DFT results

Q: What does SG4 give for monoclinic CdMg$_3$Te$_6$Zn$_2$ in Cm, no. 8 (remark: doubtful: it includes the strain energy of another functional's geometry)?
A: The formation energy is -0.53 eV per atom.